amorphous SiO$_{2}$/HfO$_{2}$ gate stack with 50% Ca–50% Ge oxide dipole layer by r2SCAN (remark: a learned potential made the glass) -> threshold voltage shift -0.464 V, added thickness 2.35 angstrom, excess energy per cation over the crystalline oxide -0.252 eV